Calculated properties

## Ti2Co2Ni (Cmcm, orthorhombic)
r²SCAN + spin-orbit coupling results
Ni orbital moment for magnetization along the a axis: -0.003 Bohr magnetons
orbital contribution to the Ni magnetic moment with spins oriented along the c axis: 0.001 Bohr magnetons

## MgBeSe2 (Cm, monoclinic)
r2SCAN results
Se a-axis RMS displacement at 298 K: 0.095 Å
b-axis RMS displacement of Se at 298 K: 0.097 Å
square root of the c-axis mean-square displacement (MSD) of Se at 298 K: 0.092 Å

## NiPt6Al (Fmmm, orthorhombic)
r2SCAN results
η of the EFG at Ni: 0.50

## ZrCo3Al2 (P4/mmm, tetragonal)
r2SCAN results
AFM–PM transition temperature T_N: 308 K
T_MFA: 427 K
spin wave (SW) bandwidth W_SW: 469 meV
fastest spin-wave speed: 100 km/s

## FeNi3Cu (P2_1/m, monoclinic)
r²SCAN + spin-orbit coupling results
magnetocrystalline anisotropy energy per unit volume: 0.088 MJ/m³
magnetocrystalline anisotropy energy: 0.0076 meV per magnetic atom

## Y3Ni3Ir (Cmcm, orthorhombic), 193Ir Mössbauer spectrum
r2SCAN results
electric quadrupole splitting at the iridium nucleus: 2.56 mm/s
EFG V_zz (Ir): 16.3 ×10²¹ V/m²
η of the EFG at Ir: 0.31

## HgCd2O3 (R-3m, rhombohedral), H at an interstitial site (H_i), chemical potentials set by the host's decomposition products
r²SCAN with HSE06 band edges results
formation energy with the Fermi level at midgap: 0.04 eV

## BaIrO2 (Cmcm)
r2SCAN results
EFG V_zz (Ir): 10.4 ×10²¹ V/m²
η of the EFG at Ir: 0.72

## Hg3S2F2 (I2_13, cubic)
r2SCAN results
root-mean-square displacement of Hg along one axis at 0 K: 0.044 Å
root-mean-square displacement of S along one axis at 0 K: 0.052 Å
root-mean-square displacement of F along one axis at 0 K: 0.085 Å

## potassium hexahydroxyplumbate (R-3, rhombohedral), K interstitial (K_i), chemical potentials set by the host's decomposition products
r²SCAN with HSE06 band edges results
formation energy in the +1 charge state with the Fermi level at the valence band maximum: -0.98 eV

## alpha-tin(II) oxide (P4/nmm, tetragonal), K–vacancy complex (KSn–VO)
HSE06 results
pairing energy (Fermi level at the conduction band minimum, positive means attraction): -0.03 eV

## La3Co2Sn4 (C2/m)
r2SCAN results
asymptotic Curie temperature: -120 K

## non-crystalline Se-Te-As (28 at.% Te and 17 at.% As, balance Se)
r2SCAN results
static relative permittivity: 15.220

## Hf2Rh4Pt2B (I4/mmm)
r2SCAN results
EFG V_zz (Pt): -8.00 ×10²¹ V/m²
η of the EFG at Pt: 0.00

## LiMn2O2(SO4)2 (P1, triclinic)
r²SCAN+U shifted to the HSE06 gap results
α_dir(589 nm): 31 per μm
photovoltaic efficiency limit of a 0.5 μm film from direct optical transitions: 30.0 %

## CaIn5 (Cmmm, orthorhombic)
r2SCAN results
E_hull: 47 meV per atom

## CdGe0.25Sn0.75As2 (I-42d, tetragonal), random alloy
HSE06 results
computed band gap: 0.30 eV

## GaAlS3 (Cc, monoclinic)
r2SCAN results
root-mean-square displacement of Ga along one axis at 298 K: 0.098 Å
root-mean-square displacement of Al along one axis at 298 K: 0.097 Å
root-mean-square displacement of S along one axis at 298 K: 0.104 Å

## Ge (110) on top of Si (110), lattice match 3
r²SCAN+rVV10 with HSE06 band edges results
remark: this method missed its lab check
conduction-band edge of Ge above that of Si: 0.42 eV
measured: the interface of Si with Ge: conduction band offset 0.23 eV (in size, 298 K, n-Ge on p-Si heterojunction, capacitance-voltage)

## BaBi2Ga2O7 (C2)
r2SCAN results
root-mean-square displacement of Ba along one axis at 0 K: 0.041 Å
root-mean-square displacement of Bi along one axis at 0 K: 0.035 Å
root-mean-square displacement of Ga along one axis at 0 K: 0.041 Å
root-mean-square displacement of O along one axis at 0 K: 0.065 Å

## LiP (P21/c), electrons
r²SCAN + spin-orbit coupling results
remark: The undoped crystal's own electrons and holes change the coefficient by 10 μV/K or more up to 10¹⁸ per cm³ at 900 K, and the second set's often at heavier doping and lower temperature too. Those values hang on the gap, and on giving electrons and holes the same relaxation time. r2SCAN usually makes a gap too narrow. HSE06 gives these bands a gap of 1.49 eV
(PF/τ)_max (600 K, abs(S) ≥ 100 μV/K): 23 ×10¹⁰ W/(m K² s)

## A-type yttrium sesquioxide, Ho substituting for Y (HoY), at the allowed chemical potentials that minimize its formation energy
r²SCAN with HSE06 band edges results
remark: further charges may be stable
formation energy in the 0 charge state with the Fermi level at the valence band maximum: 0.22 eV

## Y2AuGa3 (P3m1, trigonal)
r2SCAN results
EFG V_zz (Au): 25.0 ×10²¹ V/m²
η of the EFG at Au: 0.00
modulus of the gold nuclear quadrupole coupling e²Qq/h: 330 MHz
max. NQR freq. (Au): 165 MHz

## AgCuZnF6 (P-31c), at 300 K
r2SCAN results
lattice thermal conductivity (k_L): 2.0 W m-1 K-1
lattice thermal conductivity κ_l in the absence of isotopic disorder: 2.0 W m-1 K-1
phonon thermal conductivity κ_ph in grains of size 100 nm: 1.8 W m-1 K-1
phononic thermal diffusivity: 0.72 mm²/s
isochoric heat capacity per unit volume: 2.82 MJ/(m³ K)
mode-heat-capacity-weighted average anharmonic linewidth as a percentage of frequency: 4.3

## Zr2C (P-3m1)
r2SCAN results
η of the EFG at Zr: 0.00
η of the EFG at C: 0.00

## HgMn(SCN)4 (I-4, tetragonal)
r2SCAN results
EFG V_zz (C): -3.62 ×10²¹ V/m²

## Ba5Sb2OSe (P4/mmm, tetragonal)
HSE06 + spin-orbit coupling results
σ_a/τ (undoped, 600 K): 0.00048 ×10¹⁸ per Ω m s
σ_a/τ (undoped, 900 K): 0.017 ×10¹⁸ per Ω m s
σ_c/τ (undoped, 600 K): 6.8e-05 ×10¹⁸ per Ω m s
σ_c/τ (undoped, 900 K): 0.0027 ×10¹⁸ per Ω m s

## Y6Ni2S (P2_1/c, monoclinic)
r2SCAN results
EFG V_zz (Ni): 5.97 ×10²¹ V/m²
η of the EFG at Ni: 0.83
modulus of the nickel nuclear quadrupole coupling e²Qq/h: 23.4 MHz
max. NQR freq. (Ni): 13.0 MHz
EFG V_zz (S): -1.08 ×10²¹ V/m²
η of the EFG at S: 0.17

## CaBi2PdO6 (R3)
r2SCAN results
root-mean-square displacement of Ca along one axis at 0 K: 0.045 Å
root-mean-square displacement of Bi along one axis at 0 K: 0.033 Å
root-mean-square displacement of Pd along one axis at 0 K: 0.031 Å
root-mean-square displacement of O along one axis at 0 K: 0.060 Å

## TiHg (P4/mmm, tetragonal)
r2SCAN results
T_MFA: 344 K
fastest spin-wave speed: 5.8 km/s

## gillespite-type SrCrSi4O10, evaluated at temperature T = 300 K
r²SCAN+U results
median heat-carrier lifetime in the least thermally conductive direction: 2.0 ps

## Sr4AlNbO8 (P2_1/c, monoclinic), Nb antisite on the Al site (NbAl), at the allowed chemical potentials that minimize its formation energy
r²SCAN with HSE06 band edges results
remark: further charges may be stable
formation energy with the Fermi level at midgap: -2.06 eV